Simulation summary

With ωB97M-V//r2SCAN+rVV10, we obtain for the reaction Si-H* + SiMe3(NMe2) → Si-SiMe3* + HNMe2 (SiMe3(NMe2) = (dimethylamino)trimethylsilane) on β-Si3N4(0001) with 6.0 Si-H and 6.0 NH per nm² (1.50 nm² cell) (remark: not checked against measurements) a reaction energy from the separated reactants to the adsorbed products of 0.05 eV, an E(separated products) − E(separated reactants) of 0.55 eV and an energy cost of desorbing the volatile by-product of 0.50 eV. With rev-vdW-DF2, we obtain for the reaction CH3CH(CH2)NCHCNC(CH2)CH2* + O* → CH3CH(CH)NCHCNC(CH2)CH2* + OH* on Ni(111) (remark: this method missed its lab check) an E_a relative to separately adsorbed reactants of 1.11 eV. With optB88-vdW on rev-vdW-DF2 geometries, we obtain for an ordered monolayer of the phosphonic acid C4H11O3P (R-PO(OH)2 → RPO3H* + ½ H2, R = butyl) on unmodified tungsten (110) (grafting density 4.04 molecules/nm², 2 per simulation cell) (remark: not checked against measurements) a SAM formation energy per molecule vs the unfunctionalized surface and gas-phase precursor (negative if exothermic) of -3.17 eV. With HSE06 on r2SCAN geometries, we obtain for an O atom (bonded to 1 Ga and 2 Zn; 3.75 Å from the defect) at interstitial H (charge -1; as a hydroxyl; nearest metals Zn at 2.3 Å, In at 2.4 Å, In at 2.7 Å, In at 2.8 Å and In at 3.0 Å) in amorphous oxide with a metal composition of In:Ga:Zn = 3:1:2 (remark: such values missed their lab check; a learned potential made the glass; metals trap two of the electrons, and in HSE06 such forms are almost never as stable as charge +1; includes a lasting rearrangement of the glass) a ¹⁷O quadrupole coupling C_Q (eQV_zz/h) of -4.98 MHz.